Simulation summary

* YAlC (Cmcm): PBEsol formation energy -0.4 eV per atom
* Ba2BiSbF2 (P-4m2): r²SCAN+rVV10 formation energy -2.5 eV per atom
* TcP (Pnma): r²SCAN formation energy -0.6 eV per atom
* Zr2CuZn (Fm-3m): PBEsol formation energy -0.2 eV per atom